Q: What does SevenNet-0 (machine-learned potential) give for Si substituting for Ge in diamond-cubic Ge in Fd-3m (1 in 54)?
A: The ΔE$_{sub}$ is -0.1 eV.

Task: estimate the LDA result for TaMoS$_4$ in C2/m (remark: doubtful).
Answer: N(E) within ~0.4 eV of E$_F$ 0.430 states/eV per atom

Q: What does PBEsol+D3 give for the GeSiO$_4$(001) surface in P2$_1$/c (slab thickness = 7.1 Å)?
A: The IP is 7.0 eV.

Task: estimate the PBEsol+D3(BJ) result for the (0001) surface of trigonal Te in P3121 (17.9 Å film).
Answer: IP 5.1 eV
When Te (P3121) is measured, the ionisation energy is 4.9 eV (sum of gap and electron affinity).

Q: What does r²SCAN give for AlBP$_2$ in Imm2?
A: The calculated bandgap energy is 0.0 eV.

Q: What does HSE06 give for the SnGe$_2$SeTe$_2$(11$\bar{2}$0) surface in P3m1 (slab thickness = 4.2 Å)?
A: The IP is 5.1 eV.

Task: estimate the GGA-PBE result for Ca$_2$PbSnO$_6$ in C2/m.
Answer: volume per atom 14 Å3/atom

Q: What does PBE+D3 give for a neutral V$_{\mathrm{C}}$ center (site 4 of 6) in PbSi$_5$C$_6$ in P3m1 (simulation box of 36 atoms)?
A: The calculated energy gap between occupied and unoccupied states is 0.000 eV.

Q: What does GGA-PBEsol give for the CaZn$_2$Sb$_2$(11$\bar{2}$0) surface in P$\bar{3}$m1 (slab thickness = 8.8 Å)?
A: The electron affinity is 3.3 eV.

Q: What does r²SCAN give for MoIrCuAl$_6$ in I4mm?
A: The volume per atom is 17 Å3/atom.

Task: estimate the r²SCAN result for a neutral P interstitial in Nb2AsP in Cc (32-atom cell, from the pure elements).
Answer: formation enthalpy 3.0 eV

Task: estimate the GGA-PBE result for the (001) surface of Na3HF2 in C2/m (12.7 Å film).
Answer: electron affinity 0.8 eV